DFT results

[r²SCAN+rVV10] Ca-doped BaZrO3 perovskite (1 Ca replacing Ba per 8 f.u.), stress σ = 0 (remark: not checked against measurements): ΔE_f w.r.t. 0.875 BaZrO3 + 0.125 CaZrO3 (both perovskite) = 105.6 meV per formula unit